Simulation summary

Compound & Space group & Method & Unscreened Drude plasma frequency ħω_p [eV] & Smallest principal Drude plasma energy ħω_p [eV] & Energy of the lowest plasmon mode [eV] & α_s (opaque sample) [%] & Luminous transmittance of a 10 nm thick film [%] & Spectral width of the indefinite-permittivity range [eV] \\
\hline
Ti2ZnSn & I4/mmm & r2SCAN & 4.10 & 3.71 & 15.28 & 48 & 27 & 0.00 \\